Simulation summary

We ran DFT-r2SCAN on P substituting for Ti in amorphous TiSi (averaged over sites) (remark: not checked against measurements; a learned potential made the glass; some hops don't start from their lowest state; some hops differ from the host atom's; sites were chosen for an easy hop of the host's atom) and found that its solute–vacancy binding energy for an adjacent Ti vacancy (positive = attraction) is -0.39 eV.
When In substituting for Ti in amorphous Ti42Si8N50 (averaged over sites) is calculated with RPBE on r²SCAN geometries (remark: not checked against measurements; a learned potential made the glass; some hops differ from the host atom's; sites were chosen for an easy hop of the host's atom), the solute–vacancy binding energy for an adjacent Ti vacancy (positive = attraction) is 0.39 eV.
We ran PBEsol on r²SCAN geometries on Mg substituting for Ti in amorphous Ti42C17N41 (averaged over sites) (remark: not checked against measurements; a learned potential made the glass; only 2 sites gave a value; sites were chosen for an easy hop of the host's atom) and found that its solute–vacancy binding energy for an adjacent Ti vacancy (positive = attraction) is 0.29 eV and its vacancy-mechanism activation energy referenced to Ti self-diffusion, ΔEm − Eb with Eb positive for attraction is -1.44 eV.
We ran PBEsol on r²SCAN geometries on Hf substituting for Ti in amorphous Ti47N33O20 (averaged over sites) (remark: not checked against measurements; a learned potential made the glass; sites were chosen for an easy hop of the host's atom) and found that its solute–vacancy binding energy for an adjacent Ti vacancy (positive = attraction) is 0.25 eV, its Em into a neighbouring V_Ti is 1.02 eV and its vacancy-mechanism activation energy referenced to Ti self-diffusion, ΔEm − Eb with Eb positive for attraction is -0.28 eV.
When V substituting for Ti in amorphous TiB2 (averaged over sites) is calculated with DFT-r2SCAN (remark: not checked against measurements; a learned potential made the glass; sites were chosen for an easy hop of the host's atom), the solute–vacancy binding energy for an adjacent Ti vacancy (positive = attraction) is -0.06 eV, the Em into a neighbouring V_Ti is 1.94 eV and the vacancy-mechanism activation energy referenced to Ti self-diffusion, ΔEm − Eb with Eb positive for attraction is 0.28 eV.